compound & case & method & remark & energy relative to the bulk rutile (P42/mnm) phase and free NH3 and H2O at 0 K [meV per cation] \\
\hline
free-standing TiO$_{2}$(101) thin film (rutile, P42/mnm, 6 cation layers) & 2×1 supercell, 2 × (NH substituted for O) per 50 Å² cell on each surface & PBEsol on r²SCAN+rVV10 geometries & not checked against measurements; these methods wrongly put other TiO2 phases below rutile & 353.9 \\